Calculated properties

With HSE, we obtain for Hg4PbTe5 [R-3m, no. 166] a calculated band gap of 0.0 eV.
Calculations on lime (CaO) with DSH yield a calculated band gap of 6.9 eV. Measurements on it find a band gap of 6.9 eV (direct, from optical data).
With HSE, we obtain for TiPtS2Se2 [P-3m1] a calculated band gap of 0.3 eV.
With HSE, we obtain for Ti4MnSe8 [C2/m, no. 12] (remark: doubtful) a calculated band gap of 0.0 eV.
Calculations on BeHgZnCdS4 [Cm, no. 8] with GGA-PBEsol yield a calculated band gap of 1.1 eV.
Calculations on CH4N2Se [P-42_1m, no. 113] (biaxial ε∥ = +1%, (001) plane) with DFT-LDA yield a calculated band gap of 3.2 eV.
Calculations on GdPd2P2 [I4/mmm, no. 139] (constrained to the GdNi2P2 lattice) with HSE yield a calculated band gap of 0.0 eV.
Calculations on MnPtCu2 [I4/mmm, no. 139] (uud spin arrangement) with AM05 yield a calculated band gap of 0.0 eV.
With GGA-PBEsol, we obtain for Rh2CoPb [I4/mmm, no. 139] (under +4.5% shear between [001] and [100]) a calculated band gap of 0.0 eV.
With TPSS, we obtain for Heusler VRu2Ga a calculated band gap of 0.0 eV.
With GGA-PBEsol, we obtain for RbCaSbBr6 [P312, no. 149] a calculated band gap of 3.0 eV.
With HSE06+D3(BJ), we obtain for C14H8N2 [P21] (remark: doubtful: this method may have relaxed the cell to another structure than the given one) a calculated band gap of 3.5 eV.